According to transition-state theory on rev-vdW-DF2//r2SCAN+rVV10, the etch step *PtCl3 + *Cl → PtCl4(g) (the Pt is an adatom, and takes Cl from the terrace) on Pt(111) bearing 3.7 terrace Cl per nm² (periodic surface cell, 1.07 nm² in area) (remark: not checked against measurements; a higher saddle may lie on the way; its electronic state is in doubt; the products lie above the transition state) has a log10 k for crossing the barrier at 25 °C (k in s⁻¹) of 5.5, a log10 k for crossing the barrier at 250 °C (k in s⁻¹) of 8.6 and a log10 k for crossing the barrier at 600 °C (k in s⁻¹) of 10.2.